DFT results

r2SCAN run on Sc2Ir3Al9 (Cmcm, orthorhombic) finished: volume per atom = 15.9 Å³/atom
r2SCAN run on ScCu4Zn (F-43m) finished: volume per atom = 13.5 Å³/atom